{"compound": "HgSrRbBr5", "space_group": "C2/c, no. 15", "method": "r²SCAN+rVV10", "minimum mercury–bromine bond distance d_min [Å]": 2.62, "minimum strontium–bromine bond distance d_min [Å]": 2.92, "minimum rubidium–bromine bond distance d_min [Å]": 3.33}
{"compound": "PuPb2TlBr8", "space_group": "P2/m, no. 10", "method": "r²SCAN+rVV10", "minimum plutonium–bromine bond distance d_min [Å]": 2.86, "minimum lead–bromine bond distance d_min [Å]": 2.94, "minimum thallium–bromine bond distance d_min [Å]": 3.21}
{"compound": "PtNb5", "space_group": "Cmmm, no. 65", "method": "r2SCAN meta-GGA", "d_NN(Nb–Nb) [Å]": 2.77, "minimum niobium–platinum bond distance d_min [Å]": 2.82}
{"compound": "Al8Pd2Ir", "space_group": "C2/m, no. 12", "method": "r2SCAN meta-GGA", "minimum iridium–aluminum bond distance d_min [Å]": 2.48, "minimum palladium–aluminum bond distance d_min [Å]": 2.57}
{"compound": "Pu3NiRb2O12", "space_group": "R-3m, no. 166", "method": "r2SCAN meta-GGA", "minimum plutonium–oxygen bond distance d_min [Å]": 1.86, "minimum nickel–oxygen bond distance d_min [Å]": 1.99, "minimum rubidium–oxygen bond distance d_min [Å]": 3.20}
{"compound": "Fe4Co3", "space_group": "R3m", "method": "r2SCAN meta-GGA", "minimum iron–cobalt bond distance d_min [Å]": 2.44, "d_NN(Co–Co) [Å]": 2.45, "d_NN(Fe–Fe) [Å]": 2.45}
{"compound": "FeCa4O5", "space_group": "C2/m, no. 12", "method": "r²SCAN+U", "minimum iron–oxygen bond distance d_min [Å]": 2.14, "minimum calcium–oxygen bond distance d_min [Å]": 2.30}
{"compound": "Ni2CoFe3P6O24", "space_group": "R3, no. 146", "method": "r²SCAN+U", "minimum phosphorus–oxygen bond distance d_min [Å]": 1.52, "minimum cobalt–oxygen bond distance d_min [Å]": 1.90, "minimum iron–oxygen bond distance d_min [Å]": 1.90, "minimum nickel–oxygen bond distance d_min [Å]": 2.11}
{"compound": "CaRaI4", "space_group": "P2/c, no. 13", "method": "r²SCAN+rVV10", "minimum calcium–iodine bond distance d_min [Å]": 3.06, "minimum radium–iodine bond distance d_min [Å]": 3.51}
{"compound": "AlLa2CaN", "space_group": "P4/mmm, no. 123", "method": "r²SCAN+rVV10", "minimum calcium–nitrogen bond distance d_min [Å]": 2.44, "minimum lanthanum–nitrogen bond distance d_min [Å]": 2.54, "minimum lanthanum–aluminum bond distance d_min [Å]": 3.53}
{"compound": "AgInS2O8", "space_group": "R-3, no. 148", "method": "r2SCAN meta-GGA", "minimum sulfur–oxygen bond distance d_min [Å]": 1.45, "minimum indium–oxygen bond distance d_min [Å]": 2.15, "minimum silver–oxygen bond distance d_min [Å]": 2.82}
{"compound": "AgIrTe2", "space_group": "R-3m", "method": "r²SCAN+rVV10", "minimum silver–tellurium bond distance d_min [Å]": 2.65, "minimum iridium–tellurium bond distance d_min [Å]": 2.65}